Relaxed structures from a DFT study of interstitial Ti at the perfect screw dislocation in Ge (Fd-3m)

They can include metastable forms and reference structures, such as a clean host or a free molecule. Learned potentials proposed many of the starting structures, and made any amorphous part.

The defect in the dipole's cell (Ge576Ti, net moment 2 μB), relaxed in r2SCAN:
577
Lattice="21.2816 -19.7002 2.0054 20.7081 19.7002 -2.014 0 0 16.0607" pbc="T T T"
Ge 30.173 10.261 -1.02
Ge 27.833 9.504 -0.8
Ge 13.868 6.902 -0.656
Ge 13.873 9.36 -0.717
Ge 25.515 6.215 -0.588
Ge 16.189 10.207 -0.581
Ge 23.174 10.296 -0.59
Ge 25.489 13.594 -0.628
Ge 18.554 6.14 -0.493
Ge 20.868 6.987 -0.493
Ge 20.858 9.447 -0.532
Ge 16.186 12.668 -0.542
Ge 23.167 12.755 -0.527
Ge 18.5 13.511 -0.471
Ge 18.588 3.682 -0.347
Ge 18.473 15.97 -0.33
Ge 20.779 16.826 -0.313
Ge 16.458 0.38 -0.025
Ge 23.266 0.447 -0.048
Ge 40.796 0.404 0.014
Ge 20.708 19.28 -0.048
Ge 14.198 -0.473 0.054
Ge 5.838 0.472 0.086
Ge 30.018 0.615 0.077
Ge 25.746 -3.664 0.424
Ge 14.121 -2.936 0.375
Ge 5.712 2.92 0.374
Ge 36.059 3.623 0.39
Ge 33.742 2.759 0.508
Ge 28.059 -2.817 0.582
Ge 8.046 3.668 0.631
Ge 11.829 -6.292 0.741
Ge 11.841 -3.873 0.666
Ge 8.046 6.147 0.736
Ge 30.46 -6.978 0.893
Ge 31.355 6.979 0.852
Ge 31.361 9.44 0.933
Ge 30.46 -9.445 0.963
Ge 10.361 9.415 1.019
Ge 9.474 -6.98 1.073
Ge 10.361 6.948 1.096
Ge 32.779 -6.188 1.235
Ge 28.991 3.884 1.197
Ge 28.995 6.301 1.159
Ge 12.697 10.193 1.245
Ge 32.77 -3.718 1.331
Ge 26.669 10.317 1.256
Ge 26.672 12.778 1.331
Ge 7.066 -2.774 1.432
Ge 12.756 2.798 1.407
Ge 15.053 6.106 1.399
Ge 24.344 7.042 1.423
Ge 17.363 9.404 1.442
Ge 24.344 9.496 1.401
Ge 26.712 2.964 1.544
Ge 22.037 6.18 1.525
Ge 17.372 6.945 1.489
Ge 19.68 10.247 1.477
Ge 19.669 12.706 1.528
Ge 15.011 13.486 1.455
Ge 21.982 13.55 1.51
Ge 4.751 -3.638 1.551
Ge 35.092 -2.938 1.601
Ge 15.074 3.645 1.55
Ge 10.759 -0.566 1.673
Ge 19.76 2.862 1.698
Ge 22.061 3.719 1.664
Ge 21.948 16.007 1.661
Ge 34.929 -0.496 1.949
Ge 26.648 0.506 1.912
Ge 17.552 -0.451 2.049
Ge 24.398 -0.387 2.014
Ge 2.284 0.44 1.99
Ge 12.976 0.371 1.966
Ge 19.854 0.41 2.003
Ge 37.261 0.366 2.01
Ge 6.976 -0.34 2.114
Ge 20.031 -16.84 2.275
Ge 22.338 -15.985 2.297
Ge 22.249 -3.692 2.317
Ge 17.603 -2.908 2.286
Ge 22.315 -13.527 2.433
Ge 19.959 -6.997 2.443
Ge 15.294 -3.752 2.385
Ge 24.558 -2.835 2.369
Ge 37.237 2.818 2.351
Ge 4.54 3.74 2.388
Ge 17.653 -12.764 2.471
Ge 24.63 -12.688 2.513
Ge 17.648 -10.302 2.525
Ge 24.63 -10.228 2.549
Ge 19.966 -9.458 2.484
Ge 15.305 -6.209 2.522
Ge 22.275 -6.152 2.458
Ge 15.331 -13.606 2.557
Ge 26.951 -6.931 2.632
Ge 10.629 -2.89 2.612
Ge 30.181 0.608 2.623
Ge 32.545 3.643 2.635
Ge 12.988 -9.491 2.726
Ge 26.946 -9.388 2.693
Ge 12.992 -7.041 2.736
Ge 29.301 -3.661 2.714
Ge 29.282 -6.133 2.832
Ge 9.2 3.005 2.765
Ge 32.546 6.114 2.78
Ge 9.105 0.595 3.048
Ge 30.179 10.273 3
Ge 30.186 3.001 3.101
Ge 33.98 -7.052 3.249
Ge 8.301 -6.123 3.153
Ge 11.55 6.112 3.174
Ge 27.835 7.06 3.221
Ge 27.841 9.51 3.235
Ge 8.318 -3.65 3.278
Ge 31.597 -2.872 3.316
Ge 11.553 3.642 3.316
Ge 13.866 9.396 3.302
Ge 25.513 6.248 3.42
Ge 13.874 6.931 3.364
Ge 16.19 10.217 3.434
Ge 23.17 10.287 3.433
Ge 25.483 13.583 3.386
Ge 25.521 3.801 3.527
Ge 18.545 6.135 3.521
Ge 20.86 6.984 3.523
Ge 20.853 9.443 3.483
Ge 16.18 12.676 3.472
Ge 23.163 12.746 3.49
Ge 18.495 13.519 3.545
Ge 36.275 -3.755 3.601
Ge 3.545 -2.837 3.625
Ge 16.265 2.819 3.618
Ge 38.582 -2.909 3.7
Ge 23.239 2.91 3.69
Ge 18.575 3.675 3.665
Ge 18.467 15.979 3.686
Ge 20.773 16.829 3.706
Ge 28.099 -0.292 3.809
Ge 38.514 -0.452 3.951
Ge 3.378 -0.393 3.983
Ge 21.044 -0.411 4.041
Ge 16.314 0.374 3.995
Ge 40.82 0.403 3.997
Ge 23.339 0.458 4.019
Ge 20.69 19.283 3.989
Ge 13.994 -0.488 4.102
Ge 33.805 0.312 4.076
Ge 5.637 0.458 4.064
Ge 23.516 -16.807 4.276
Ge 18.846 -16.03 4.315
Ge 18.778 -3.726 4.31
Ge 21.087 -2.869 4.293
Ge 31.516 -0.571 4.253
Ge 18.796 -6.185 4.443
Ge 25.776 -3.623 4.444
Ge 14.117 -2.936 4.389
Ge 5.71 2.921 4.391
Ge 36.036 3.626 4.417
Ge 18.826 -13.569 4.458
Ge 25.806 -13.504 4.522
Ge 21.144 -12.72 4.451
Ge 21.141 -10.257 4.495
Ge 16.481 -9.485 4.548
Ge 23.462 -9.413 4.541
Ge 16.481 -7.025 4.517
Ge 23.464 -6.946 4.492
Ge 14.164 -12.784 4.612
Ge 25.788 -6.099 4.595
Ge 11.783 -3.684 4.641
Ge 28.099 -2.739 4.583
Ge 33.715 2.764 4.555
Ge 28.128 -12.69 4.699
Ge 14.166 -10.328 4.683
Ge 28.131 -10.232 4.715
Ge 11.785 -6.162 4.742
Ge 7.99 3.857 4.687
Ge 8.001 6.277 4.767
Ge 30.471 -6.988 4.903
Ge 31.368 6.962 4.857
Ge 31.364 9.425 4.943
Ge 30.46 -9.449 4.973
Ge 10.365 9.427 5.035
Ge 9.47 -6.962 5.099
Ge 10.356 6.966 5.104
Ge 32.817 -6.268 5.234
Ge 29.054 3.753 5.225
Ge 29.038 6.211 5.165
Ge 32.819 -3.836 5.284
Ge 12.693 10.214 5.282
Ge 26.661 10.316 5.279
Ge 7.075 -2.814 5.416
Ge 15.049 6.091 5.411
Ge 24.343 9.482 5.425
Ge 26.659 12.772 5.355
Ge 12.763 2.76 5.452
Ge 26.714 3.026 5.518
Ge 22.033 6.18 5.539
Ge 17.368 6.939 5.505
Ge 24.346 7.024 5.451
Ge 17.361 9.401 5.455
Ge 19.679 10.247 5.492
Ge 19.671 12.708 5.539
Ge 15.014 13.486 5.479
Ge 21.987 13.556 5.524
Ge 4.755 -3.657 5.559
Ge 35.105 -2.937 5.616
Ge 15.079 3.624 5.569
Ge 9.072 0.549 5.689
Ge 19.755 2.863 5.707
Ge 22.059 3.722 5.674
Ge 21.958 16.015 5.672
Ge 26.937 0.604 5.885
Ge 17.547 -0.454 6.004
Ge 35.126 -0.475 5.957
Ge 6.856 -0.387 5.978
Ge 24.616 -0.369 6.034
Ge 19.832 0.409 5.975
Ge 37.399 0.373 6.016
Ge 12.855 0.326 6.129
Ge 2.284 0.438 6.053
Ti 29.688 0.137 6.212
Ge 20.034 -16.843 6.282
Ge 22.343 -15.994 6.305
Ge 22.274 -3.674 6.336
Ge 17.594 -2.908 6.287
Ge 22.323 -13.534 6.445
Ge 15.288 -3.757 6.402
Ge 24.602 -2.829 6.404
Ge 37.256 2.821 6.353
Ge 4.537 3.739 6.399
Ge 17.646 -12.762 6.489
Ge 24.639 -12.692 6.526
Ge 17.647 -10.299 6.541
Ge 19.967 -9.453 6.502
Ge 19.967 -6.99 6.461
Ge 15.305 -6.214 6.527
Ge 22.287 -6.141 6.475
Ge 15.325 -13.609 6.584
Ge 24.635 -10.233 6.562
Ge 26.963 -6.95 6.642
Ge 9.201 2.872 6.632
Ge 12.983 -9.489 6.708
Ge 26.963 -9.418 6.7
Ge 12.983 -7.031 6.698
Ge 29.318 -3.656 6.726
Ge 32.45 3.577 6.652
Ge 29.293 -6.135 6.841
Ge 10.629 -3.02 6.775
Ge 32.508 6.067 6.802
Ge 30.175 10.251 7.008
Ge 10.726 -0.612 7.063
Ge 30.151 2.637 7.148
Ge 8.28 -6.125 7.178
Ge 11.529 6.107 7.181
Ge 27.844 7.02 7.208
Ge 27.842 9.475 7.234
Ge 33.974 -7.028 7.303
Ge 8.277 -3.656 7.326
Ge 31.68 -3.017 7.27
Ge 31.871 -0.587 7.325
Ge 11.512 3.633 7.3
Ge 13.87 9.363 7.308
Ge 25.525 6.204 7.443
Ge 13.866 6.904 7.371
Ge 16.188 10.207 7.449
Ge 23.172 10.293 7.45
Ge 25.486 13.596 7.41
Ge 18.552 6.142 7.537
Ge 20.865 6.989 7.54
Ge 20.855 9.449 7.5
Ge 16.186 12.667 7.488
Ge 23.165 12.754 7.508
Ge 36.276 -3.757 7.618
Ge 3.563 -2.836 7.632
Ge 16.281 2.826 7.641
Ge 25.536 3.746 7.566
Ge 18.499 13.512 7.559
Ge 38.58 -2.908 7.725
Ge 23.231 2.9 7.696
Ge 18.585 3.684 7.681
Ge 18.474 15.97 7.7
Ge 20.78 16.826 7.717
Ge 38.519 -0.454 8.005
Ge 3.516 -0.389 8.005
Ge 21.005 -0.42 8.008
Ge 16.451 0.38 7.996
Ge 23.314 0.444 7.959
Ge 33.973 0.371 8.027
Ge 40.803 0.406 8.03
Ge 20.711 19.281 7.975
Ge 14.193 -0.474 8.079
Ge 5.835 0.472 8.114
Ge 27.902 -0.538 8.153
Ge 23.509 -16.805 8.299
Ge 18.856 -16.025 8.325
Ge 18.762 -3.726 8.316
Ge 21.071 -2.875 8.297
Ge 14.117 -2.938 8.403
Ge 5.711 2.92 8.404
Ge 36.061 3.64 8.423
Ge 18.83 -13.568 8.468
Ge 25.808 -13.503 8.546
Ge 21.145 -12.727 8.46
Ge 21.136 -10.27 8.507
Ge 16.465 -7.034 8.532
Ge 23.444 -6.979 8.507
Ge 18.782 -6.187 8.455
Ge 25.749 -3.713 8.474
Ge 33.734 2.806 8.54
Ge 14.131 -12.794 8.629
Ge 16.467 -9.496 8.564
Ge 23.453 -9.434 8.554
Ge 25.765 -6.164 8.611
Ge 14.138 -10.32 8.694
Ge 11.838 -3.876 8.695
Ge 28.082 -2.941 8.672
Ge 8.045 3.667 8.661
Ge 28.122 -12.669 8.766
Ge 28.128 -10.216 8.763
Ge 11.828 -6.296 8.77
Ge 8.045 6.146 8.767
Ge 30.473 -6.978 8.926
Ge 30.155 0.205 8.862
Ge 31.346 6.945 8.871
Ge 30.465 -9.445 8.994
Ge 31.354 9.412 8.96
Ge 9.474 -6.988 9.103
Ge 10.36 6.946 9.127
Ge 10.362 9.412 9.053
Ge 29.018 3.716 9.159
Ge 29.013 6.175 9.165
Ge 32.795 -6.196 9.284
Ge 12.702 10.178 9.28
Ge 26.675 10.297 9.285
Ge 32.798 -3.727 9.391
Ge 12.754 2.798 9.436
Ge 15.051 6.106 9.427
Ge 24.349 9.477 9.436
Ge 26.674 12.764 9.361
Ge 7.064 -2.774 9.464
Ge 17.37 6.944 9.519
Ge 24.354 7.017 9.462
Ge 17.361 9.403 9.472
Ge 19.677 10.248 9.509
Ge 15.018 13.478 9.49
Ge 21.98 13.552 9.542
Ge 4.748 -3.637 9.586
Ge 35.118 -2.941 9.645
Ge 26.715 2.899 9.567
Ge 15.072 3.645 9.578
Ge 22.039 6.174 9.553
Ge 19.667 12.706 9.559
Ge 10.757 -0.567 9.704
Ge 19.758 2.859 9.723
Ge 22.062 3.713 9.69
Ge 21.947 16.009 9.693
Ge 35.069 -0.493 10.005
Ge 24.378 -0.415 10.037
Ge 2.286 0.44 10.016
Ge 12.975 0.37 9.995
Ge 19.847 0.405 10.005
Ge 26.636 0.444 9.966
Ge 17.546 -0.455 10.062
Ge 6.972 -0.34 10.144
Ge 37.358 0.376 10.055
Ge 20.031 -16.839 10.3
Ge 22.338 -15.986 10.324
Ge 22.234 -3.706 10.344
Ge 17.597 -2.912 10.309
Ge 15.289 -3.758 10.411
Ge 24.541 -2.862 10.396
Ge 37.25 2.828 10.378
Ge 4.539 3.737 10.418
Ge 22.315 -13.528 10.461
Ge 17.654 -12.761 10.501
Ge 24.631 -12.691 10.542
Ge 19.963 -9.462 10.514
Ge 19.952 -7.004 10.472
Ge 15.299 -6.217 10.55
Ge 22.267 -6.164 10.486
Ge 15.333 -13.598 10.589
Ge 17.645 -10.302 10.554
Ge 24.63 -10.232 10.579
Ge 10.627 -2.893 10.641
Ge 26.949 -9.395 10.727
Ge 26.955 -6.941 10.671
Ge 32.55 3.649 10.683
Ge 12.98 -9.508 10.753
Ge 12.986 -7.054 10.763
Ge 29.324 -3.701 10.791
Ge 9.199 3.004 10.796
Ge 32.536 6.117 10.816
Ge 29.3 -6.165 10.883
Ge 30.175 10.258 11.023
Ge 9.103 0.594 11.078
Ge 8.3 -6.129 11.182
Ge 30.182 3.046 11.19
Ge 11.549 6.109 11.207
Ge 27.849 6.992 11.23
Ge 33.992 -7.073 11.287
Ge 8.316 -3.654 11.307
Ge 30.012 0.624 11.307
Ge 11.552 3.639 11.347
Ge 13.869 9.385 11.337
Ge 27.847 9.46 11.251
Ge 31.631 -2.906 11.4
Ge 13.875 6.923 11.398
Ge 25.482 13.582 11.411
Ge 18.546 6.131 11.55
Ge 25.525 6.191 11.456
Ge 20.853 9.439 11.512
Ge 16.191 10.212 11.467
Ge 23.17 10.283 11.46
Ge 16.184 12.67 11.508
Ge 23.164 12.743 11.518
Ge 36.287 -3.764 11.643
Ge 16.264 2.818 11.646
Ge 25.536 3.729 11.575
Ge 20.861 6.979 11.551
Ge 18.496 13.517 11.579
Ge 38.592 -2.911 11.736
Ge 3.543 -2.834 11.657
Ge 23.229 2.89 11.716
Ge 18.575 3.671 11.693
Ge 18.47 15.977 11.724
Ge 20.774 16.831 11.74
Ge 38.565 -0.454 12.001
Ge 3.374 -0.39 12.015
Ge 20.993 -0.426 12.049
Ge 27.867 -0.376 11.995
Ge 16.317 0.371 12.019
Ge 23.269 0.437 12.017
Ge 40.854 0.406 12.036
Ge 20.697 19.283 12.035
Ge 13.997 -0.491 12.129
Ge 33.978 0.38 12.081
Ge 5.634 0.458 12.097
Ge 23.515 -16.807 12.305
Ge 18.856 -16.024 12.344
Ge 18.761 -3.734 12.336
Ge 21.065 -2.88 12.316
Ge 14.116 -2.94 12.417
Ge 31.786 -0.604 12.404
Ge 5.709 2.92 12.422
Ge 18.83 -13.565 12.487
Ge 21.146 -12.721 12.48
Ge 21.137 -10.262 12.524
Ge 16.473 -7.031 12.546
Ge 23.447 -6.963 12.522
Ge 18.787 -6.192 12.472
Ge 25.733 -3.658 12.475
Ge 36.072 3.649 12.452
Ge 25.804 -13.507 12.553
Ge 14.161 -12.786 12.646
Ge 16.476 -9.49 12.578
Ge 23.456 -9.423 12.571
Ge 25.767 -6.124 12.627
Ge 28.051 -2.81 12.617
Ge 33.753 2.811 12.594
Ge 28.127 -12.696 12.731
Ge 14.16 -10.331 12.714
Ge 11.782 -3.69 12.67
Ge 7.99 3.854 12.719
Ge 28.129 -10.24 12.751
Ge 11.782 -6.17 12.77
Ge 8 6.273 12.799
Ge 31.352 6.962 12.892
Ge 30.461 -9.467 13.013
Ge 30.473 -7.01 12.952
Ge 31.355 9.425 12.975
Ge 9.467 -6.974 13.125
Ge 10.356 6.958 13.138
Ge 10.366 9.417 13.072
Ge 29.018 6.203 13.223
Ge 32.825 -6.308 13.273
Ge 29.004 3.746 13.292
Ge 12.696 10.2 13.317
Ge 26.663 10.307 13.288
Ge 32.831 -3.886 13.352
Ge 7.075 -2.815 13.445
Ge 15.051 6.087 13.445
Ge 24.345 9.474 13.446
Ge 26.66 12.766 13.373
Ge 12.765 2.757 13.484
Ge 17.37 6.936 13.536
Ge 24.349 7.013 13.47
Ge 17.363 9.398 13.487
Ge 19.681 10.245 13.522
Ge 15.014 13.484 13.511
Ge 4.755 -3.658 13.587
Ge 35.109 -2.941 13.648
Ge 26.694 2.928 13.602
Ge 15.082 3.62 13.601
Ge 22.034 6.174 13.566
Ge 19.673 12.705 13.571
Ge 21.988 13.556 13.552
Ge 9.074 0.548 13.72
Ge 19.752 2.859 13.736
Ge 22.057 3.715 13.702
Ge 21.959 16.015 13.703
Ge 17.54 -0.456 14.036
Ge 35.181 -0.477 13.997
Ge 6.856 -0.388 14.01
Ge 19.823 0.405 14.006
Ge 26.735 0.479 13.971
Ge 24.448 -0.391 14.052
Ge 2.288 0.439 14.093
Ge 37.44 0.376 14.055
Ge 12.862 0.324 14.16
Ge 20.041 -16.841 14.313
Ge 22.347 -15.992 14.336
Ge 17.591 -2.91 14.319
Ge 15.286 -3.759 14.433
Ge 22.24 -3.693 14.362
Ge 24.547 -2.838 14.42
Ge 37.273 2.821 14.39
Ge 4.536 3.739 14.431
Ge 22.324 -13.534 14.476
Ge 17.656 -12.754 14.52
Ge 19.966 -9.455 14.533
Ge 19.957 -6.996 14.492
Ge 22.272 -6.153 14.505
Ge 15.338 -13.591 14.617
Ge 24.639 -12.694 14.558
Ge 17.648 -10.294 14.572
Ge 24.63 -10.236 14.594
Ge 15.302 -6.216 14.559
Ge 12.978 -9.492 14.74
Ge 26.956 -9.425 14.733
Ge 12.98 -7.033 14.729
Ge 26.948 -6.96 14.674
Ge 29.267 -3.678 14.745
Ge 9.202 2.87 14.663
Ge 32.51 3.647 14.711
Ge 10.631 -3.022 14.804
Ge 32.525 6.12 14.836
Ge 29.272 -6.148 14.874
Ge 31.734 -0.638 14.977
Ge 10.731 -0.613 15.091
Ge 8.281 -6.128 15.204
Ge 11.531 6.103 15.214
Ge 27.822 7.061 15.241
Ge 33.979 -7.046 15.341
Ge 31.618 -3.043 15.275
Ge 30.171 2.929 15.272
Ge 11.513 3.63 15.332
Ge 8.279 -3.658 15.354
Ge 25.522 3.759 15.602
Ge 36.273 -3.758 15.652
Ge 3.565 -2.835 15.661
Ge 16.284 2.824 15.675
Ge 23.221 2.901 15.732
Ge 38.577 -2.908 15.759
Ge 3.519 -0.389 16.04
Ge 27.822 -0.392 16.046
Ge 33.839 0.311 15.95
Ge 38.51 -0.456 16.059
Ge 20.974 -0.419 16.058
Ge 23.509 -16.804 16.333
Ge 21.067 -2.874 16.333
Ge 18.869 -16.02 16.357
Ge 18.76 -3.724 16.352
Ge 18.837 -13.563 16.5
Ge 21.151 -12.72 16.492
Ge 21.141 -10.262 16.538
Ge 23.45 -6.962 16.536
Ge 18.783 -6.184 16.488
Ge 25.806 -13.504 16.578
Ge 16.474 -9.486 16.595
Ge 23.458 -9.422 16.585
Ge 16.468 -7.027 16.564
Ge 25.769 -6.128 16.636
Ge 14.148 -12.769 16.663
Ge 14.146 -10.301 16.727
Ge 28.121 -12.67 16.798
Ge 28.124 -10.218 16.794
